- NaTi8O13 in P1: r2SCAN+U effective mass of electrons along the crystallographic b axis 2.9 m_0, effective electron mass at 24° to the [1−11] direction 28 m_0, effective electron mass at 17° to the [10−1] direction 33 m_0
- La5Pt2O12 in C2/m: r2SCAN meta-GGA DOS(EF) 0.30 per eV per atom